1. AgAu₃In₂Sn₃ (space group P3m1): OFR2 cell volume per atom 23 Å3/atom
2. Ni₃W (space group P6₃/mmc), ε_biax = +3.6% in the (112̄0) plane: GGA-PBEsol cell volume per atom 12 Å3/atom
3. LuVNO (space group P4/mmm): GGA-PBEsol magnetic moment 0.0 Bohr magnetons per atom
4. CuAg7 (space group Fm-3m), -1% biaxial strain in the (100) plane: GGA-PBEsol cell volume per atom 16 Å3/atom